Simulation summary

| crystal | space group | method | lowest ω_opt(Γ) (< 0 if imaginary) [cm⁻¹] |
|---|---|---|---|
| Hf4TiSe10 | C2/m | PET-MAD-S 1.6+D3(BJ) (machine-learned potential) | -38.87 |
| Au2In3Sn | R3m | PET-OMAD-S (machine-learned potential) | 27.15 |